First-principles data

optB88-vdW run on Zr3WTe8 (Imm2) finished: mean density of states in a window of roughly ±0.4 eV centred on E_F = 0.583 states/eV per atom
revTPSS run on MnCdTe2 (Pmmm), sheared by +3.6% between the [010] and [100] axes (remark: doubtful) finished: mean density of states in a window of roughly ±0.4 eV centred on E_F = 0.185 states/eV per atom
optB88-vdW run on indium(III) antimonide (Cmcm) finished: mean density of states in a window of roughly ±0.4 eV centred on E_F = 0.437 states/eV per atom, relative energy E_rel (reference: P4/mmm structure) = -105.8 meV atom⁻¹
PBEsol run on Sn2TiZrS8 (P2/m), using the ZrTiSn2Se8 cell parameters finished: mean density of states in a window of roughly ±0.4 eV centred on E_F = 0.206 states/eV per atom
r2SCAN run on MoSn3Se4Te4 (P3m1) finished: mean density of states in a window of roughly ±0.4 eV centred on E_F = 0.456 states/eV per atom
PBE+D3(BJ) run on VSeTe (P3m1) finished: mean density of states in a window of roughly ±0.4 eV centred on E_F = 0.588 states/eV per atom, near-E_F spin polarization = -21.45 %, largest local spin magnetic moment μ_spin = 0.854 μ_B
LAK run on V5B2Si T2 phase, +3% uniaxial deformation along [110] finished: mean density of states in a window of roughly ±0.4 eV centred on E_F = 0.416 states/eV per atom
AM05 run on NbTaC2 (P-6), +1.5% uniaxial deformation along [0001] finished: mean density of states in a window of roughly ±0.4 eV centred on E_F = 0.554 states/eV per atom